First-principles data

| Formula | Symmetry | Method | Mean electron effective mass [m_e] |
|---|---|---|---|
| cubic ordered Mg₀.₂₅Zn₀.₇₅S | P4̄3m, cubic | r2SCAN | 0.22 |